PBEsol run on Mg2SnZnO4 in I4mm, at a pressure of 6 GPa finished: calculated minimum vertical band gap = 2.398 eV
HSE06@PBE run on CsLaMoO5 in P4/nmm, at a pressure of 3 GPa finished: calculated minimum vertical band gap = 5.040 eV
r2SCAN run on InAl3P2As2 in Pmm2, +0.8% uniaxial strain along [100] finished: calculated minimum vertical band gap = 1.739 eV
GLLB-SC run on alpha-MgH2 in P42/mnm finished: calculated minimum vertical band gap = 8.018 eV
SCAN run on ordered In0.25Ga0.25Al0.5N in Pm finished: calculated minimum vertical band gap = 2.073 eV
r²SCAN0 run on ordered Sc0.5Al0.5BN2 in Pm, -3% [001] uniaxial strain, lateral dimensions fixed finished: calculated minimum vertical band gap = 4.519 eV
rev-vdW-DF2 run on Hf2TiS3Se3 in Cm, +1.5% biaxial strain in the (001) plane (remark: doubtful: the gap is so narrow that the bands may be crossed or inverted) finished: calculated minimum vertical band gap = 0.232 eV
PBEsol run on InP finished: calculated minimum vertical band gap = 0.557 eV [observed: band gap = 1.35 eV (cubic (-43m))]
HSE06@PBE run on K4ZnP2 in C2221 finished: calculated minimum vertical band gap = 1.823 eV
HSE06@PBE run on MgSiO3 in R32, +2.4% [1-100] uniaxial strain finished: calculated minimum vertical band gap = 6.768 eV [observed: unstrained MgSiO3 (enstatite, Pbca): band gap = 8.8 eV (300 K, normal-incidence specular reflectance)]
PBE run on delafossite CuTaN2 in R-3m, -0.8% biaxial strain in the (10-10) plane finished: calculated minimum vertical band gap = 0.847 eV
HSE06 run on Li2GeWO6 in P4/m finished: calculated minimum vertical band gap = 3.566 eV